Within r2SCAN+U, vanadium(II) phosphate in #2 is found to have a me* at 24° from [111] of 2.4 m_e, an electron effective mass at 4° from the a axis of 5.8 m_e and a me* at 13° from [01−1] of 35 m_e.